Computed values

Ru(acac)2 adsorbed on Al-terminated RuAl(100), acac: acetylacetonate
functional: rev-vdW-DF2
remark: this method missed its lab check
formation energy taking Ru(s), CH₄(g), H₂O(g) and H₂(g) as the reference states: 6.42 eV

Mo adatom on C/Mo(110) at a precoverage of 8.9 C per nm², slab cell with a surface area of 1.12 nm²
functional: RPBE//rev-vdW-DF2
remark: the same calculation in rev-vdW-DF2 missed its lab check on clean surfaces; the surface itself rearranges; the layer rearranges into a lower form than its reference; may include a further rebuilding of the surface
formation energy with respect to Mo(s): -0.07 eV
shift in adsorption energy vs. the clean surface (positive if weaker): -1.06 eV

a-In-Zn-O (In:Zn = 2:1) containing an O_i defect, at a site where it rests at charge 0 as a peroxide ion, with O bonded to In at 2.26 Å, In at 2.31 Å, In at 2.34 Å, and O bonded to In at 2.22 Å, In at 2.33 Å, Zn at 2.47 Å, Fermi level at the conduction band minimum, against ½O2
functional: HSE06 (relaxed in HSE06)
remark: a learned potential made the glass; not checked against measurements, and a related check on crystals missed; one site in one model
ΔEf (charge 0): 0.55 eV
ΔEf (charge -1): 0.27 eV
ΔEf (charge -2): -0.78 eV

Pt(111) with adsorbed COH
functional: optB88-vdW//rev-vdW-DF2
remark: the same calculation in rev-vdW-DF2 missed its lab check
energy of formation from CH₄(g), H₂O(g) and H₂(g): 0.90 eV

substitutional F at the O site in low-density amorphous InGaZnO₄ (ρ = 4.75 g/cm³), site: O, original coordination: 2 Ga (1.86, 1.89 Å) + 1 In (2.23 Å), Fermi level: CBM, reference states: ½F₂ and ½O₂
functional: HSE06 (relaxed in HSE06)
remark: a learned potential made the glass; not checked against measurements; one site in one model
ΔEf (charge +1): -0.60 eV
ΔEf (charge -1): 0.13 eV

CH₃CC adsorbate on Al₃Ti(110), Al-terminated
functional: optB88-vdW//rev-vdW-DF2
remark: the same calculation in rev-vdW-DF2 missed its lab check
ΔEf [CH₄(g)/H₂(g) reference]: 3.41 eV

amorphous indium gallium zinc oxide (In:Ga:Zn = 2:1:3 in atomic ratio) with interstitial fluorine, site of a twofold-coordinated fluoride anion at charge -1, F–Ga and F–In distances of 1.86 and 2.23 Å respectively, Fermi energy at the conduction band edge, with respect to ½F₂
functional: HISS
remark: a learned potential made the glass; not checked against measurements; one site in one model
ΔEf (charge -1): -3.76 eV

Sc(CH3)Cp2 adsorbed on Al/Sc-terminated Al3Sc(111)
functional: optB88-vdW//rev-vdW-DF2
remark: the same calculation in rev-vdW-DF2 missed its lab check; some starts fell apart, so it may be short-lived
formation energy relative to Sc(s), CH₄(g) and H₂(g): 8.33 eV

atomic Ir adsorbed on Ir(111)
functional: optB88-vdW//rev-vdW-DF2
remark: the same calculation in rev-vdW-DF2 missed its lab check
formation energy with respect to Ir(s): 1.73 eV

interstitial O₂ in a-InGaZnO with In:Ga:Zn = 2:1:1, EF = EC, O₂ gas reference, site bordering a void, molecular O₂ with S = 1 for q = 0, O–Zn bond length 2.43 Å, other O without metal bonds
functional: DFT (r2SCAN)
remark: a learned potential made the glass; not checked against measurements, and a related check on crystals missed; without dispersion; one site in one model
ΔEf (charge 0): 0.11 eV
ΔEf (charge -2): -0.58 eV

Mo(HF)(NH)F3 adsorbed on Mo/N-terminated β-Mo2N(001)
functional: rev-vdW-DF2
remark: this method missed its lab check
formation energy taking Mo(s), HF(g), NH₃(g) and H₂(g) as the reference states: -5.09 eV

O-site Cl dopant in amorphous InGaZnO (In/Ga/Zn = 4/2/3), O site, original bond lengths Ga–O 1.82 Å, Zn–O 1.97 and 2.02 Å, In–O 2.26 Å, EF at the CBM, referenced to ½Cl₂ and ½O₂
functional: hybrid DFT (HSE06)
remark: a learned potential made the glass; not checked against measurements; one site in one model; includes a lasting rearrangement of the glass
ΔEf (charge +1): 1.92 eV
ΔEf (charge -1): 3.50 eV

nitrogen-on-oxygen substitutional defect in In₂O₃ (amorphous), O site originally coordinated by three In at 2.04, 2.05 and 2.10 Å, Fermi level at the CBM, relative to ½N₂ and ½O₂
functional: HISS
remark: a learned potential made the glass; not checked against measurements, and a related check on crystals missed; one site in one model; may include the glass's own relaxation
ΔEf (charge +1): 5.18 eV
ΔEf (charge -1): 3.98 eV

star-C4 adsorbed on Si-terminated TaSi2(10-12), star-C4: three bare carbon atoms around a fourth
functional: RPBE//rev-vdW-DF2
remark: the same calculation in rev-vdW-DF2 missed its lab check
ΔEf [CH₄(g)/H₂(g) reference]: 7.21 eV

Ru(dmbd)(CO)2 adsorbed on Ru(10-15), dmbd: 2,3-dimethylbutadiene
functional: r²SCAN+rVV10//rev-vdW-DF2
remark: the same calculation in rev-vdW-DF2 missed its lab check; a bond is so stretched that an adsorbate may be little more than its pieces
formation energy taking Ru(s), CH₄(g), H₂O(g) and H₂(g) as the reference states: 5.17 eV

CH₃CCHCCH₂/CoAl(110) with mixed Al/Co termination
functional: rev-vdW-DF2
remark: this method missed its lab check
ΔEf [CH₄(g)/H₂(g) reference]: 4.48 eV